Calculated properties

| formula | symmetry | system | theory | work function [eV] |
|---|---|---|---|---|
| HfSn$_2$Se$_6$ | - | scandium at the hafnium position in a sheet, substitution level 1/4 | HSE06 | 6.62 |
| (11-20) Ti$_3$CoS$_6$ surface | R-3, no. 148 | 11.5 Å slab | PBEsol | 5.39 |
| (010) MnFe$_3$Co$_2$ surface | Cmmm, no. 65 | 11.9 Å slab | PBEsol | 4.95 |
| (11-20) InSn$_3$ surface | P-6m2, no. 187 | 4.9 Å slab | r2SCAN | 4.22 |
| (10-10) MgSc$_3$In$_2$ surface | P-3m1, no. 164 | 8.6 Å slab | HISS | 3.67 |
| (110) LiTl surface | Pm-3m, no. 221 | 12.1 Å slab | rev-vdW-DF2 | 3.81 |
| C14 TiZn2 | P63/mmc | (10-10) surface, 13.0 Å film | r2SCAN | 4.09 |
| ZrGaSe | P4/nmm | (100) surface, 5.5 Å film | HISS | 3.97 |